Calculated properties

H₂(ads) on I-precovered Ru(0001) with an I areal density of 5.9 × 10^14 cm⁻², in-plane cell area 1.02 nm²
functional: r²SCAN+rVV10//rev-vdW-DF2
remark: the same calculation in rev-vdW-DF2 missed its lab check on clean surfaces
chemisorption or physisorption energy (negative if bound): -0.67 eV

Si-O bond breaking by OH⁻(aq) in SiO₂ modeled as a Si(OH)₃-OSi(OH)₃ cluster, with 2 extra explicit water molecules and 1 M etchant, via an associative route
functional: LC-ωPBE-D3(BJ)/SMD//B3LYP-D4
remark: this method missed its lab check
activation free energy at 25 °C (largest rise from the reactants or any earlier minimum): 43.2 kJ/mol
log10 of the per-bond transition state theory rate in s⁻¹ at 25 °C in 1 M etchant: 5.2

amorphous Al₂O₃ with 7.2 OH/nm², reaction C3H9OSi* + H2 → C3H10OSi + H* at a full inhibitor layer of (dimethylamino)trimethylsilane (bound by SiMe3(NMe2) + H* → SiC3H9* + C2H7N; 2.7 per nm²), A = 1.11 nm² per cell
functional: rev-vdW-DF2//r²SCAN+rVV10
remark: r2SCAN+rVV10 missed its lab check on layers' densities and losses; one patch of a glass that a learned potential made; the slab has a lower form
reaction barrier from the adsorbed state: 2.00 eV
transition-state energy relative to the separated reactants: 1.88 eV
adsorbed-product state energy with respect to the isolated reactants: 1.54 eV
E(separated products) − E(separated reactants): 1.84 eV
product desorption energy: 0.30 eV

adlayer of acac on Ni/Si-terminated NiSi(010) (axes b < a < c), 1.16 nm² cell, acac: acetylacetonate
functional: RPBE//rev-vdW-DF2
remark: not checked against measurements; at best metastable in rev-vdW-DF2; a forced packing, past saturation
integral formation energy per adsorbate at 5.2 nm⁻² coverage, vs. CH₄(g), H₂O(g) and H₂(g): 8.03 eV

reaction TeF⁺(g) → Te⁺(g) + F(g)
functional: ωB97M-V//ωB97X-D3(BJ)
remark: not checked against measurements
reaction energy for dissociation at 0 K: 3.31 eV

zinc-blende BN, Oᵢ, neutral defects at 1e20 cm⁻³
functional: PBEsol (partly with r²SCAN force constants) + T-matrix and Boltzmann transport
remark: the same calculation in r2SCAN missed its lab check; from a small supercell, whose images affect the defect strongly
mean phonon-defect scattering rate at 3 THz (force-constant perturbation only): 0.36 ns⁻¹
mean phonon-defect scattering rate at 4 THz (force-constant perturbation only): 1.5 ns⁻¹
mean phonon-defect scattering rate at 6 THz (force-constant perturbation only): 38 ns⁻¹
mean phonon-defect scattering rate at 8 THz (force-constant perturbation only): 97 ns⁻¹
mean phonon-defect scattering rate at 12 THz (force-constant perturbation only): 42 ns⁻¹
mean phonon-defect scattering rate at 16 THz (force-constant perturbation only): 64 ns⁻¹

amorphous HfO₂ with 6.7 OH/nm², reaction O-H* + Hf(NMe2)4 → O-Hf(NMe2)3* + HNMe2 (Hf(NMe2)4 = tetrakis(dimethylamido)hafnium) at a full inhibitor layer of benzenethiol (bound by PhSH + OH* → C6H5S* + H2O; 4.2 per nm²), less one molecule per cell,, A = 1.19 nm² per cell
functional: HSE06-D3(BJ)//r²SCAN+rVV10
remark: not checked against measurements; a surface atom is drawn up, over an unknown barrier; one patch of a glass that a learned potential made; the separated products may be too high
E(separated products) − E(separated reactants): -0.04 eV

BH2I adsorbed on Mo(321)
functional: optB88-vdW//rev-vdW-DF2
remark: the same calculation in rev-vdW-DF2 missed its lab check
chemisorption or physisorption energy (negative if bound): -3.18 eV
energy of formation from BH₃(g), HI(g) and H₂(g): -3.88 eV

GeSi₃ (P4̄m2), Li_Ge, alloy with an ordered atomic arrangement
functional: DD-RSH-CAM
shortest Li–Si separation, defect charge +1: 2.48 Å
Δr(Li) from the lattice site, q = +1: 0.31 Å
shortest Li–Si separation, defect charge 0: 2.42 Å
Δr(Li) from the lattice site, q = 0: 0.21 Å
shortest Li–Si separation, defect charge -1: 2.32 Å
Δr(Li) from the lattice site, q = -1: 0.54 Å

β-Si3N4 (P63/m), interstitial Fe, net spin 2 μB at charge 0 and 3 μB at charge -1, in a metastable form at charge -1
functional: HISS + one-dimensional multiphonon theory with HSE06 coupling
remark: the carrier changes its orbital on the way; from an extrapolated curve; other routes probably dominate; such values missed their lab check badly, and real capture can be far faster
direct multiphonon-emission cross section for conduction-band electron capture at room temperature, q = 0: 7e-20 cm²

substitutional nitrogen impurity (N_O) in amorphous In-Ga-Zn-O of composition In:Ga:Zn = 1:3:2, first coordination shell of the O site before defect formation: Ga 1.85 Å, In 2.06 Å, In 2.12 Å, Zn 2.47 Å
functional: HSE06 (relaxed in HSE06)
remark: a learned potential made the glass; not checked against measurements, and a related check on crystals missed; the RPA puts such levels lower in energy; one site in one model
(+1/-1) level's depth below the conduction band minimum: 1.40 eV

Pd cluster with 3 atoms on Ta(110), most favorable adsorption geometry found, cluster unreacted with the surface
functional: PBEsol
remark: the same calculation in r2SCAN+rVV10 missed its lab check
−E_form per atom of the adsorbed cluster, relative to isolated adatoms (positive = stable): 0.05 eV
ΔE for detaching one adatom to infinite separation on the surface: 0.11 eV
E_form per atom (vs. bulk metal): -0.98 eV
average binding energy per atom of the supported cluster, free-atom reference (positive = bound): 5.42 eV

clean TiN(100), reaction [C4H9S]* + Mo(PhEt)2 → [C4H9S]Mo(PhEt)* + PhEt (Mo(PhEt)2 = bis(ethylbenzene)molybdenum) at a full inhibitor layer of butanethiol (bound by BuSH → C4H9S* + ½ H2; 5.6 per nm²), less one molecule per cell,, A = 1.78 nm² per cell
functional: rev-vdW-DF2//r²SCAN+rVV10
remark: not checked against measurements; from a constrained structure, not a true saddle; its electronic state is in doubt; the reference layer relaxed to a lower form
reaction barrier from the adsorbed state: 3.75 eV

gaseous Ca(hmds)2(tmeda), from the crystal with space group C2/c, 2 formula units per primitive cell, hypothetical packing copied from the Sr analogue
functional: rev-vdW-DF2
dipole moment magnitude: 8.00 D
⟨Ca–N⟩: 2.460 Å

the reaction 3 MoCl5(g) + 6 SiH3CH3(g) → Mo3Si(s) + 5 SiCl3CH3(g) + 17/2 H2(g) + CH4(g)
functional: r²SCAN+rVV10//rev-vdW-DF2
remark: this method missed its lab check, putting depositions too far uphill
reaction energy (electronic): -13.23 eV
thermodynamic driving force as ΔG of reaction at 200 °C, each gas at 1 bar: -15.63 eV
thermodynamic driving force as ΔG of reaction at 300 °C, each gas at 1 bar: -16.08 eV
thermodynamic driving force as ΔG of reaction at 400 °C, each gas at 1 bar: -16.55 eV

intermediate in the gas-phase exchange of ligands between Al(C₂H₅)₃ and BH₃ to give AlH(C₂H₅)₂ and BH₂CH₂CH₃, S = 0, new bonds formed and old bonds not yet broken
functional: PW6B95-D3(BJ)//ωB97X-D3(BJ)
remark: not checked against measurements
ΔH_298 with respect to the isolated reactants: -156.9 kJ/mol